Computed values

interstitial N at the coincidence interface of Si-terminated CoSi2(111) with two sheets of graphene, most stable interstitial site, one solute atom per 1.10 nm², matched at 3:7 surface cells, rotated by 10.9°, graphene strained by 0.1% and 0.1%; r²SCAN+rVV10 (remark: not checked against measurements; an idealized interface, with no sites tried inside the graphene); energy change on segregation from an interstitial site in bulk CoSi2 (negative if energetically favourable): -1.18 eV
interstitial B at the coincidence interface of Si-terminated CoSi2(111) with Ru(0001), one solute atom per 0.86 nm², matched at 7:13 surface cells, rotated by 5.2°, Ru strained by 2% and 2%; RPBE (remark: not checked against measurements; an idealized interface, with no sites tried inside the Ru); segregation energy for the energetically preferred site, interstitial solute in bulk CoSi2 as reference (negative = stable segregation): -2.60 eV
interstitial F at the Si-terminated CoSi2(111)–N-terminated WC-type TaN(0001) coincidence boundary, 0.86 nm² of interface per solute atom, surface cell ratio 7:12, relative rotation 10.9°, residual TaN strain -2.2% / -2.2%; PBEsol (remark: not checked against measurements; an idealized interface, with no sites tried inside the TaN; a lower structure may exist; the clean interface may be only metastable); segregation energy for the energetically preferred site, interstitial solute in bulk CoSi2 as reference (negative = stable segregation): -2.90 eV
interstitial F at the coincidence interface of Si-terminated CoSi2(111) with N-terminated wurtzite AlN(000-1), energetically preferred interstitial site, solute coverage of one atom per 1.10 nm², surface unit cells matched 9:13, relative rotation 13.9°, 0.7% and 0.7% strain on AlN; r2SCAN (remark: not checked against measurements; an idealized interface, with no sites tried inside the AlN); energy change on segregation from an interstitial site in bulk CoSi2 (negative if energetically favourable): -3.07 eV
interstitial F at the Σ3 (112)[1-10] symmetric tilt grain boundary in fluorite CoSi2, one solute atom per 1.04 nm²; r2SCAN (remark: not checked against measurements); segregation energy for the energetically preferred site, interstitial solute in bulk CoSi2 as reference (negative = stable segregation): -2.56 eV